Calculated properties

MgCo3O6 (No. 12), Ni on the Co site (Ni_Co) (site 1 of 2), 1-in-9 replacement | DFT-PBEsol | substitutional energy: 0.61 eV
Sc6Ru5Sn (No. 12), Lu on the Sc site (Lu_Sc) (9-fold site), 1-in-12 replacement | MS1 (remark: doubtful: it includes the strain energy of another functional's geometry) | substitutional energy: 0.36 eV
GaAl4NAs4 (Cm), Se substituting for As (site 1 of 4), 1 in 20 | PET-MAD-S 1.6 (machine-learned potential) | substitutional energy: -0.61 eV
RhPtGe (No. 216), Pd on the Rh site (Pd_Rh), 1-in-8 replacement | DFT-r2SCAN | substitutional energy: -0.02 eV
ScAg3Zn2 (No. 194), Zr on the Sc site (Zr_Sc), 1-in-6 replacement | DFT-PBEsol | substitutional energy: 0.58 eV
aluminum antimonide (No. 216), Pb on the Al site (Pb_Al), 1-in-27 replacement | PET-OMat-S (machine-learned potential) | substitutional energy: 1.01 eV
CdZn5Te6 (No. 115), Ga on the Zn site (Ga_Zn) (site 3 of 3), 1-in-10 replacement | BLYP+D3 (remark: doubtful: it includes the strain energy of another functional's geometry) | substitutional energy: 0.42 eV
monoclinic strontium orthosilicate, Mg on the Si site (Mg_Si), 1-in-4 replacement | DFT-HSE06 | substitutional energy: 7.69 eV